First-principles data

Task: estimate the r²SCAN result for interstitial B at the (114)[1-10] symmetric tilt grain boundary in C11b WSi2 (most stable interstitial site, one solute atom per 0.82 nm²) (remark: not checked against measurements).
Answer: segregation energy, E_seg, with the solute at an interstitial site in bulk WSi2 as reference (negative for attraction) -1.85 eV